Calculated properties

- 4H-ZnS [P63mc], P substituting for S (site 2 of 2), 1 in 16: LDA cell parameter a 3.728 Å, lattice parameter c 12.33 Å, mean distance between the dopant and its 4 nearest neighbours 2.274 Å, lattice volume change on a per-atom basis -0.091 %
- 1T-tin diselenide, 2D sheet, 2 layers: PBE+D3(BJ) cleaving energy 0.37 J/m²
- VPtSi [F-43m], (110) surface, 8.2 Å film: PBE electron work function 4.55 eV
- β-quartz germania: PBE+D3 theoretical band-gap energy 2.95 eV [lab value: GeO2 (rutile, P42/mnm): optical gap 5.35 eV (direct-allowed transition)]